Calculated properties

PET-OMat-S (machine-learned potential) run on CdZnTe2 (Pmm2), +1% biaxial strain in the (001) plane finished: volume = 33.1 Å³/atom
rVV10 run on Ti2SSeTe2 (#156), (0001) biaxial strain, ε = -2.4% finished: volume = 24.0 Å³/atom
PET-OMat-S (machine-learned potential) run on Sr2MoWO8 (#82) finished: volume = 15.2 Å³/atom
r²SCAN+D3(BJ) run on KGaGeS4 (#82) finished: volume = 25.2 Å³/atom